First-principles data

magnesium indium sulfide Mg3In2S6 (R3, #146); HSE06; average volume per atom: 24.9 Å3/atom